DFT results

When Li2ReCl6 (P-31m) (on the lattice of Li2ReBr6) is calculated with r²SCAN+rVV10, the magnetic moment per atom is 0.33 μ_B/atom. We ran GGA-PBEsol on LaLuO3 (P3m1, no. 156) and found that its orientationally averaged effective hole mass (harmonic average) is 1.148 mₑ, its shear modulus (VRH average) is 32.18 GPa, its isotropic Young's modulus in the Voigt–Reuss–Hill (VRH) scheme is 89.47 GPa, its single-crystal elastic constant C11 is 224.9 GPa and its single-crystal elastic constant C12 is 153.3 GPa. When VPt4Ge3 (I4/mmm) is calculated with BEEF-vdW, the density of states within about 0.2 eV of the Fermi energy is 0.735 states/eV per atom, the spin polarisation near the Fermi level is 24.00 % and the highest spin magnetic moment among all atomic sites is 1.648 μ_B. When Mg2Co3Ga (R-3m) is calculated with HSE (remark: doubtful), the ΔHf is -0.30 eV atom⁻¹. We ran GGA-PBEsol on Co2PdGeSi2 (P4/mmm) (at 6 GPa) and found that its V/N is 11.8 Å³ per atom. When BeCd5Te6 (P3m1) (on the lattice of BeZn5Te6) is calculated with rVV10, the computed energy band gap is 1.22 eV. We ran EAM (force field) on TiPdPb (F-43m, no. 216) and found that its longitudinal wave velocity of the polycrystalline aggregate is 3.517 km/s, its aggregate shear-wave velocity VS is 1.067 km/s and its Debye temperature from elastic wave velocities is 126.0 K. When CrNbCN (P4/mmm, no. 123) (+0.8% biaxial strain parallel to (001)) is calculated with SevenNet-l3i5 (machine-learned potential), the V/N is 10.3 Å³ per atom.